Calculations on ZnGa₂O₄(111) on top of Tl₂O(0001) with r²SCAN+rVV10 yield an interface separation energy of 1.20 J/m^2, a shortest film–substrate distance of 2.46 Å and an interfacial dipole of 0.0526 eV.
Calculations on Ta₂C(0001) on top of YTaO₄(001) with r²SCAN+rVV10 (remark: this method failed a lab check: work of separation) yield an interface separation energy of 2.35 J/m^2.
Calculations on Ba on amorphous ZrO2 with r²SCAN with HSE06 band edges (remark: a learned potential made the glass; doubtful) yield a p-type Schottky barrier height of 4.32 eV.
With r²SCAN+rVV10, we obtain for Ta(100) on top of Cr₃C(001) an interface separation energy of 5.40 J/m^2, a shortest film–substrate distance of 2.32 Å and a V_CPD of -0.625 eV.
Calculations on Sr₃SiO(100) on top of AlAs(110) with r²SCAN+rVV10 yield an interface separation energy of 0.842 J/m^2, a shortest film–substrate distance of 2.54 Å and an interfacial dipole of -2.28 eV.
With dielectric-dependent PBE0, we obtain for 4H-SiC with an a-Al₀.₆Si₀.₄O₁.₀₃N₀.₄₄ overlayer (remark: a learned potential made the glass) a calculated band gap of the dielectric of 6.30 eV.
With r²SCAN+rVV10, we obtain for Rb₂HgO₂(001) on top of BaSnO₃(100) an interface separation energy of 1.82 J/m^2, a shortest film–substrate distance of 2.17 Å and an interfacial dipole of -4.01 eV.
Calculations on Pm-3n Nb3Pt(110) on P63/mmc MnSb(10-10) with r²SCAN+rVV10 yield an interface separation energy of 3.22 J/m^2, a shortest film–substrate distance of 2.74 Å and a V_CPD of -0.481 eV.
Calculations on TiAl on AlAs(001) with r²SCAN with HSE06 band edges (remark: this method failed a lab check: a barrier's change between two contacts on one III–V crystal; this method failed a lab check: a barrier's change between two nitrides or other such compounds on Si or Ge) yield an n-type Schottky barrier height of 0.571 eV and a p-type Schottky barrier height of 1.42 eV.
With r²SCAN, we obtain for Sc6Pd7Al16 (Fm-3m) a ΔEf of -0.77 eV/atom.
Calculations on CaO₂(001) on an InGaAs₂(112) [zincblende (110)] substrate with r²SCAN+rVV10 with HSE06 band edges yield a VBO (CaO₂ relative to InGaAs₂) of -1.30 eV and a CBO (CaO₂ relative to InGaAs₂) of 3.25 eV.
With r²SCAN+rVV10, we obtain for Fd-3m ZnAl2S4(111) on Pmn21 Cu2ZnSiS4(010) an interface separation energy of 0.914 J/m^2, a shortest film–substrate distance of 2.26 Å and an interfacial dipole of -0.154 eV.
With r²SCAN+rVV10, we obtain for ScGe(111) on top of GdScO₃(100), lattice match 2 (remark: this method failed a lab check: work of separation) an interface separation energy of 1.38 J/m^2.
With r²SCAN+rVV10 with HSE06 band edges, we obtain for Fm-3m LiBr(110) on I-42d CuInS2(110) a VBO (LiBr relative to CuInS₂) of -2.19 eV and a CBO (LiBr relative to CuInS₂) of 2.76 eV.
With r²SCAN+rVV10, we obtain for TaS₂(0001) on top of BaAl₂Te₄(100) a shortest film–substrate distance of 3.43 Å and an interfacial dipole of 0.608 eV.
With r²SCAN+rVV10, we obtain for cubic GaN(110) on top of LiO(101̄2), lattice match 2 an interface separation energy of 2.10 J/m^2, a shortest film–substrate distance of 1.92 Å and an interfacial dipole of 1.44 eV.
With r²SCAN+rVV10, we obtain for MgF₂(100) on top of K₂HgO₂(101), lattice match 2 an interface separation energy of 0.182 J/m^2, a shortest film–substrate distance of 2.87 Å and an interfacial dipole of 0.656 eV.
With r²SCAN+rVV10, we obtain for P-3m1 Ge2Sb2Te5(0001) on Pmn21 Cu2ZnSiS4(010) an interface separation energy of 0.293 J/m^2, a shortest film–substrate distance of 3.50 Å and an interfacial dipole of -0.0641 eV.
Calculations on TeO₂(101) covered by Cu₂SnTe₃(010) with r²SCAN+rVV10 with HSE06 band edges (remark: this method failed a lab check: a barrier's change between two metals on one substrate) yield an n-type Schottky barrier height of 1.34 eV and a p-type Schottky barrier height of 2.78 eV.
With r²SCAN+rVV10, we obtain for Pnma SrRuO3(101) on R-3m Ba2NF(10-14) a shortest film–substrate distance of 1.89 Å and an interfacial dipole of 2.95 eV.
With r²SCAN+rVV10, we obtain for Pd(001) on LaAlO3(10−10) (rhombohedral perovskite structure) an interfacial distance of 1.63 Å.
With r²SCAN+rVV10, we obtain for SrNbO₃(010) on top of tetragonal PbTiO₃(100) a shortest film–substrate distance of 2.01 Å and an interfacial dipole of -1.08 eV.
Calculations on 4H-SiC with an a-PYO₄ overlayer with r²SCAN (remark: a learned potential made the glass) yield a dielectric layer mass density of 3.63 g/cm³ and an optical permittivity of the dielectric of 2.81.
With r²SCAN, we obtain for a (210) slab of B20 ruthenium monosilicide a surface energy σ of 2.45 J/m^2.
With r²SCAN+rVV10 with HSE06 band edges, we obtain for Sb₂Te₃(0001) on a SiO₂(100) (P4₃2₁2) substrate a VBO (Sb₂Te₃ relative to SiO₂) of 3.66 eV and a CBO (Sb₂Te₃ relative to SiO₂) of -3.72 eV.
With r²SCAN+rVV10, we obtain for P4/mmm Sr2Nb5O9(001) on Pnma SrHfO3(010) a shortest film–substrate distance of 2.07 Å and an interfacial dipole of -0.313 eV.
With r²SCAN+rVV10, we obtain for Cu(111) on BaSO4(001) (baryte structure) (remark: this method failed a lab check: a work of adhesion's change between two substrates) a work of interfacial separation per unit area of 0.440 J/m^2, a W_adh (upper limit 2 × metal surface energy) of 0.439 J/m^2 and a Young contact angle θY of 140 degrees.
Calculations on RhF₃(011̄2) on a trigonal SiO₂(101̄0) substrate with r²SCAN+rVV10 with HSE06 band edges yield a CBO (RhF₃ relative to SiO₂) of -2.97 eV.
With r²SCAN+rVV10 with HSE06 band edges, we obtain for cubic C(110) covered by LaPd₃(110) (remark: this method failed a lab check: a barrier's change between two metals on one substrate) an n-type Schottky barrier height of 3.96 eV and a p-type Schottky barrier height of 1.35 eV.
Calculations on Dy₂O₂Te(103) on top of InP(110) with r²SCAN+rVV10 yield an interface separation energy of 0.884 J/m^2, a shortest film–substrate distance of 2.29 Å and an interfacial dipole of -0.871 eV.
Calculations on MgZrGa2 (P4/mmm) with r²SCAN yield a ΔEf of -0.48 eV/atom.
With r²SCAN+rVV10, we obtain for AgCu₂PS₄(010) on top of Sb₂Te₃(0001) an interface separation energy of 0.276 J/m^2, a shortest film–substrate distance of 3.53 Å and an interfacial dipole of 0.0448 eV.